Simulation summary

[r²SCAN] Ba7In2Se6F8 (space group C2/m): formation energy = -3.0 eV per atom